Calculated properties

formula; symmetry; case; method; result
Ni-Pt-Al compound NiPtAl2; P4/mmm, tetragonal; -; GGA-PBEsol; volume 13 Å³ per atom
RuCo2Ni2Si10; R3m; at 12 GPa; HSE; calculated band gap 0.0 eV
Co-Al compound Co3Al4; I4/mmm, tetragonal; -0.75% equibiaxial strain in (001); PBEsol+DMFT; "largest lasting moment of a d shell in the paramagnet 0.515 μB; largest instantaneous moment of a d shell 1.414 μB; mass enhancement of the quasiparticles 1.974"
TiVRh; P2/c; at 5 GPa; GGA-PBEsol; volume 14 Å³ per atom